{"compound": "FePt3B4", "space_group": "Cm", "method": "PBE", "magnetic moment per atom [μ_B/atom]": 0.04}
{"compound": "MnCl2", "space_group": "C2/m", "system": "+3% shear strain between [010] and [100]", "method": "LDA", "magnetic moment per atom [μ_B/atom]": 0.00}
{"compound": "FeCo6Pt7", "space_group": "P4/mmm", "system": "under 10 GPa pressure", "method": "vdW-DF-cx", "magnetic moment per atom [μ_B/atom]": 1.17}
{"compound": "Mn2NiO3", "space_group": "P-3m1", "system": "-2.4% [0001] uniaxial strain, lateral dimensions fixed", "method": "PBEsol", "remark": "doubtful: the cells may differ in a second way, such as a distortion that only some of them made, so their differences needn't come from the stated change", "magnetic moment per atom [μ_B/atom]": 1.56}